Simulation summary

r2SCAN run on trigonal Sr₂CdZnO₂S₂ (P3m1), at T = 300 K finished: phonon frequency below which 50% of the heat is carried = 51 cm-1, phonon frequency below which 90% of the heat is carried = 158 cm-1
r2SCAN run on monoclinic BaIn₂Si₃O₁₀ (P2₁/m), at T = 300 K finished: phonon frequency below which 50% of the heat is carried = 53 cm-1, phonon frequency below which 90% of the heat is carried = 165 cm-1
r²SCAN+U run on tetragonal Ba₂MnO₃F (P4/nmm), at T = 300 K finished: phonon frequency below which 50% of the heat is carried = 61 cm-1, phonon frequency below which 90% of the heat is carried = 254 cm-1
r2SCAN run on PbFCl-type BaHCl, at T = 300 K finished: phonon frequency below which 50% of the heat is carried = 57 cm-1, phonon frequency below which 90% of the heat is carried = 104 cm-1
r²SCAN+rVV10 run on La2TeS2 (P-3m1), at 300 K finished: phonon frequency below which 50% of the heat is carried = 51 cm-1, phonon frequency below which 90% of the heat is carried = 93 cm-1
r²SCAN+rVV10 run on orthorhombic CsErCdTe₃ (Cmcm), at T = 300 K finished: phonon frequency below which 50% of the heat is carried = 31 cm-1, phonon frequency below which 90% of the heat is carried = 77 cm-1
r2SCAN run on monoclinic Li₂ZnSiO₄ (P2₁/c), at T = 300 K finished: phonon frequency below which 50% of the heat is carried = 65 cm-1, phonon frequency below which 90% of the heat is carried = 131 cm-1
r²SCAN+rVV10 run on orthorhombic CuAsTe₃ (Cmc2₁), at T = 300 K finished: phonon frequency below which 50% of the heat is carried = 33 cm-1, phonon frequency below which 90% of the heat is carried = 88 cm-1
r2SCAN run on hexagonal Gd₃CuGeS₇ (P6₃), at T = 600 K finished: phonon frequency below which 50% of the heat is carried = 36 cm-1, phonon frequency below which 90% of the heat is carried = 79 cm-1
r²SCAN+rVV10 run on rhombohedral TlScSe₂ (R3̄m), at T = 300 K finished: phonon frequency below which 50% of the heat is carried = 51 cm-1, phonon frequency below which 90% of the heat is carried = 222 cm-1
r²SCAN+U run on trigonal ZnMn₂O₆ (P3̄1m), at T = 300 K finished: phonon frequency below which 50% of the heat is carried = 87 cm-1, phonon frequency below which 90% of the heat is carried = 231 cm-1
r2SCAN run on monoclinic ZnZrNb₂O₈ (P2), at T = 600 K finished: phonon frequency below which 50% of the heat is carried = 72 cm-1, phonon frequency below which 90% of the heat is carried = 330 cm-1